First-principles data

Within transition-state theory on rev-vdW-DF2//r²SCAN+rVV10, Mo(CO)6 adsorbed on a full inhibitor layer of trimethylamine (bound by NMe3 → C3H8N* + ½ H2; 3.3 per nm²), less one molecule per cell, on clean Mo(110) (supercell area of 1.54 nm²) (remark: not checked against measurements; with estimated vibrations) is found to have a log10 of the rate constant of molecular desorption in s⁻¹ (150 °C) of 12.8.
Within r²SCAN+rVV10, the reaction N-H* + MoCl5 → N-MoCl4* + HCl at a full inhibitor layer of methanesulfonic acid (bound by MeSO3H + NH2* → CH3SO3* + NH3; 3.4 per nm²) on amorphous Si3N4 with 4.3 NH2 and 4.3 NH per 100 Å² of surface (supercell area of 1.16 nm²) (remark: an unconfirmed saddle; one patch of a glass that a learned potential made; the slab has a lower form) is found to have a reacting Mo-N distance at the transition state of 2.12 Å, a reacting N-H distance at the transition state of 1.31 Å, a reacting Mo-Cl distance at the transition state of 3.50 Å and a reacting H-Cl distance at the transition state of 1.57 Å.
Within transition-state theory on optB88-vdW//r²SCAN+rVV10 (no better than guessing on published processes), the initial uptake of tricarbonyl(1,3-cyclohexadiene)ruthenium after the inhibitor acetic acid (100 Pa; a layer with a one-molecule gap in each cell wherever it stays) on bare Ru(0001) vs. a-SiO2 (4.1 OH/nm²) (partial pressure of the precursor: 10 Pa) (remark: r2SCAN+rVV10 missed its lab check on sticking probabilities; first steps on ideal surfaces, not a film's selectivity; one patch of a glass that a learned potential made; the slab has a lower form; this approach missed its lab check on selectivity; uptake on Ru(0001) is rough) is found to have a log10 of the uptake rate on Ru(0001) over that on SiO2 (150 °C) of -10.0.
Ti(C6H6)* dissociation to Ti* + C6H6* over Al-terminated Al3Ti(110) was studied in RPBE//rev-vdW-DF2 (remark: this method puts whole depositions too far uphill), where its reaction energy (each species adsorbed separately) equals 1.64 eV.
gaseous Ru(O2CH)2⁻ (doublet, anion of: bis(formato)ruthenium) was studied in B2GP-PLYP-D3(BJ)//ωB97X-D3(BJ) (remark: a ground state's spin is unsure), where its electronic energy of the quartet relative to the doublet equals -0.02 eV.
Within hybrid DFT (HSE06), N substituting for Se in an isolated 2H-WSe2 monolayer biaxially stretched by 4% (remark: such values missed their lab check) is found to have a transition level above valence band (0/-1) of 0.91 eV, a transition level below conduction band (0/-1) of 0.57 eV and a transition level relative to the vacuum level (0/-1) of -4.68 eV.
O interstitial in amorphous In-Ga-O (In:Ga = 1:1) (at a site where it rests at charge 0 as a peroxide ion, with O bonded to Ga at 1.95 Å, and O bonded to Ga at 1.92 Å, Ga at 1.96 Å) was studied in hybrid DFT (HSE06) (remark: a learned potential made the glass; not checked against measurements, and a related check on crystals missed; one site in one model), where its transition level above valence band (0/-2) equals 1.82 eV.
Within RPBE//rev-vdW-DF2, cleavage of chlorine from surface-bound SiCl2F2, with SiClF2 and Cl both staying adsorbed, on NbSi2(10-12) terminated by silicon (remark: the reactant is unbound in this method, so this means little) is found to have an activation barrier from the adsorbed reactant of 0.67 eV.
Within ωB97M-V/SMD//B3LYP-D4 with no outer waters, [WO(HO2)(H2O2)(O2)(OH)] dissolved in water (roughly pentagonal bipyramidal, singlet, ligand bound by 3 O and 2 OH, protonated at O and coordinated O ×2; ligand, in any protonation state: peroxide) is found to have a HOMO energy of -10.184 eV, a LUMO energy (may be a diffuse state) of 0.407 eV, a continuum solvation energy of -126.7 kJ/mol and a dipole moment of 11.20 D.
Within r²SCAN on HSE06 geometries, an O monovacancy (V_O) in α-quartz GeO2 (charge +1, spin 1/2, about C1 symmetry, nucleus: Ge with 3 O at 1.76 to 1.77 Å, with the most spin) (remark: this charge is never the stable one; the isotropic part lacks core polarization) is found to have an isotropic ⁷³Ge hyperfine coupling a of -610 MHz and an axial ⁷³Ge hyperfine coupling b (A∥ = a + 2b) of -21.3 MHz.
Within hybrid DFT (HSE06), B≡O3 in place of •Si≡O3 near the {0001} 4H-SiC–SiO2 interface (4.6 Å into a-SiO2 from interface 1, SiO2/4H-SiC(0001) (Si face)) (remark: one site in one model; not checked against measurements) is found to have a passivation reaction energy (negative if exothermic) exchanging atoms with α-rhombohedral B and Si (Fermi level at mid-gap of 4H-SiC) of -0.99 eV.
Within LAK on r²SCAN geometries, an O atom (neighbours Ga at 1.89 Å (which has 5 O), Ga at 1.93 Å (5 O), In at 2.33 Å (4 O), In at 2.35 Å (6 O); 3.44 Å from the defect) at an O vacancy (charge +1; the missing O was bonded to 4 In; nearest metals In at 2.2 Å, In at 2.2 Å, In at 2.3 Å, In at 2.3 Å and Ga at 3.8 Å) in amorphous multicomponent oxide with In, Ga and Zn cations in a mole ratio of 3:1:1 (remark: a learned potential made the glass; it may ionize in a larger cell; this form is never the stable one in HSE06) is found to have a net s spin on the atom (in its PAW sphere) of 0.004 electrons and a net p spin on the atom (in its PAW sphere) of 0.035 electrons.
Within r²SCAN+rVV10, HfCl4 on fluorinated monoclinic ZrO2(-111) with 18.0 F/nm² (not dissociated, surface concentration 0.75E14 cm-2) (remark: not checked against measurements; the surface is metastable, as it has a lower form; a bond of the surface opens) is found to have an adsorption energy (negative if bound) of -0.86 eV.
An In atom (bonded to 6 O; 3.51 Å from the defect) at an O vacancy holding two H (charge 0; as two H on metals; the missing O was bonded to 4 In; nearest metals In at 1.9 Å, In at 2.2 Å, In at 2.4 Å, In at 2.4 Å and Ga at 3.4 Å) in amorphous In-Ga-Zn oxide (In:Ga:Zn = 3:1:2) was studied in DFT (r2SCAN) (remark: not checked against measurements; a learned potential made the glass; with the core hole its sign may differ), where its initial-state In 1s binding-energy shift (relative to its element's mean in the defect-free film) equals 0.04 eV and its initial-state In 1s binding-energy shift (relative to the same atom without the defect) equals -0.05 eV.
CHCHC* decomposition to CHC* + CH* on an Si-terminated PtSi(011) slab with axes labelled so that b < a < c was studied in RPBE//rev-vdW-DF2, where its activation barrier from the adsorbed reactant equals 1.97 eV.
Within RPBE + transition-state theory with a kT/h prefactor, a Ge dangling bond (backed by three Ge) near the interface of GeO2 on Ge(001) (0.9 Å into the Ge from interface 1, total charge 0, reaction: Ge-H + H′2 → Ge-H′ + HH′) (remark: one path at one site in one model; not checked against measurements) is found to have a log10 of the zero-point-corrected forward rate per second (at 125 °C) of -20.5, a log10 of the zero-point-corrected forward rate per second (at 400 °C) of -6.6, a log10 of the zero-point-corrected reverse rate per second (at 125 °C) of -22.7 and a log10 of the zero-point-corrected reverse rate per second (at 400 °C) of -7.9.
Within HSE06 on r²SCAN geometries, a Ga atom (bonded to 4 O; 3.91 Å from the defect) at interstitial H (charge -1; as H on metal; nearest metals In at 1.9 Å, In at 2.0 Å, Ga at 2.8 Å, Ga at 3.0 Å and In at 3.3 Å) in amorphous In-Ga-Zn oxide (In:Ga:Zn = 2:2:1) (remark: such values missed their lab check; a learned potential made the glass; usually not the lowest form at this charge) is found to have a quadrupole coupling C_Q of ⁷¹Ga of 31.6 MHz.
wurtzite Ga0.75Sc0.25N with compensating vacancies on 4.17% of the cation sites and compensating vacancies on 4.17% of the N sites (stress-free, one quasi-random Ga34Sc12N46 cell) was studied in r²SCAN+rVV10, where its density equals 5.184 g/cm³, its effective polar phonon frequency (perpendicular to c) equals 490 cm-1 and its effective polar phonon frequency (along c) equals 444 cm-1.
Within r²SCAN+rVV10, MoCl5 adsorbed on α-cristobalite SiO2(101) with 4.9 Si-H per nm² (1.63 nm² cell) (remark: not checked against measurements) is found to have a molecular adsorption energy (negative if bound) of -0.46 eV.
the dissociation of adsorbed C2H6 into 2 adsorbed CH3 on Si-terminated TiSi(210) (b < c < a setting) was studied in rev-vdW-DF2 (remark: this method missed its lab check), where its activation barrier from the adsorbed reactant equals 2.44 eV and its energy of the transition state relative to the gas-phase reactant equals 2.08 eV.
Within r²SCAN+rVV10, the coincidence interface of Si-terminated CoSi2(111) with N-terminated WC-type TaN(0001) (7:12 supercell match, relative rotation 10.9°, with the strain (-2.2% and -2.2%) applied to TaN) (remark: not checked against measurements; an idealized interface; a lower structure may exist; the clean interface may be only metastable) is found to have a work of cleaving inside the CoSi2, leaving its interfacial layer attached of 3.58 J/m².
An O atom (bonded to 1 In and 2 Ga at 1.90 to 2.08 Å) in a-InGaZnO4 cooled at a rate of 270 × 10¹² K/s (pristine, quenched model 4) was studied in HSE06 on r²SCAN geometries (remark: such values missed their lab check; a learned potential made the glass), where its quadrupole coupling C_Q of ¹⁷O equals 5.29 MHz.
the gas-phase reaction ZrCl4 + H2O → ZrCl3(OH) + HCl was studied in CCSD(T)//PBE0-D3(BJ) (remark: not checked against measurements), where its reaction enthalpy at 298 K equals 12.2 kJ/mol.
Within detailed balance with unit sticking on rev-vdW-DF2, cyclo-[CH(SiH3)CHCHCHCH] on Si-terminated TaSi2(10-12) (remark: this method missed its lab check on binding energies; an adsorbed state has a lower form, perhaps behind a barrier; some starts fell apart, so it may be short-lived) is found to have a log10 of the desorption rate constant in s⁻¹ (200 °C) of 6.9, a log10 of the desorption rate constant in s⁻¹ (300 °C) of 8.9 and a log10 of the desorption rate constant in s⁻¹ (400 °C) of 10.3.